First-principles data

A Zn atom (bonded to 4 O; 2.89 Å from the defect) at interstitial H (charge -1; as H on metal; nearest metals Zn at 1.6 Å, Zn at 2.0 Å, Zn at 2.7 Å, Zn at 2.9 Å and Zn at 3.0 Å) in a-GaZnO (Ga:Zn = 1:2) was studied in r2SCAN meta-GGA (remark: not checked against measurements; a learned potential made the glass; usually not the lowest form at this charge; includes a lasting rearrangement of the glass; without the cell's charged background, about 0.2 eV higher per unit of positive charge; with the core hole its sign may differ), where its Zn 1s XPS binding energy shift (initial-state approximation) referenced to the mean of all Zn sites in the defect-free film equals 0.38 eV and its Zn 1s BE shift (initial state only, same atom, defective minus pristine) equals 0.09 eV.
Within G0W0@ωB97X-D3(BJ)//ωB97X-D3(BJ), gaseous VEt3(OH) (name: triethyl(hydroxo)vanadium) (remark: not checked against measurements) is found to have a binding energy of the occupied level numbered 7 from the HOMO, degenerate sets counted once of 12.3 eV, a binding energy of the occupied level numbered 8 from the HOMO, degenerate sets counted once of 12.4 eV, a binding energy of the occupied level numbered 9 from the HOMO, degenerate sets counted once of 12.5 eV, a binding energy of the occupied level numbered 10 from the HOMO, degenerate sets counted once of 12.8 eV, a binding energy of the occupied level numbered 11 from the HOMO, degenerate sets counted once of 13.0 eV and a binding energy of the occupied level numbered 12 from the HOMO, degenerate sets counted once of 13.1 eV.
Within transition-state theory on r²SCAN+rVV10, the reaction Si-Si + H2S → Si-SH + H-Si of one molecule with one Si-Si bond in a-SiC:H with 42 at.% H (modeled as Si40C44H60) (single representative site, bond length 2.31 Å, nearest neighbors 1 H, 2 C and 1 Si for the attacked Si and 2 C and 2 Si for the leaving Si, whose other bonds lie at 103°, 113° and 114° to the breaking bond) (remark: not checked against measurements; the glass is a bond-switching model; other bonds change too; no tunnelling or back reaction) is found to have a log10 of the frequency factor in s⁻¹ at 25 °C, zero-point term included of 14.1, a log10(k/s⁻¹) at 400 °C, with the molecule already next to the bond of -3.0, a reaction rate per bond at 400 °C in equilibrium with a gas reservoir at 1 bar (log10 of the value in s⁻¹) of -13.6, a log10 of the frequency factor in s⁻¹ at 400 °C, zero-point term included of 13.4, a log10(k/s⁻¹) at 900 °C, with the molecule already next to the bond of 3.8 and a reaction rate per bond at 900 °C in equilibrium with a gas reservoir at 1 bar (log10 of the value in s⁻¹) of -5.4.
the second activated complex formed when an aqueous OH⁻ ion cleaves the silicon–oxygen bond of the SiO2 model compound Si(OH)3-OSi(OH)2F (3 further explicit waters, etchant at 1 mol/L, associative path; at this point: Si-O breaks) was studied in ωB97M-V/SMD//B3LYP-D4, where its bond order (Wiberg) of the Si–O linkage to the departing fragment equals 0.26, its IAO net charge q(Si) of the central atom equals 1.88 e and its IAO charge on the leaving O equals -1.05 e.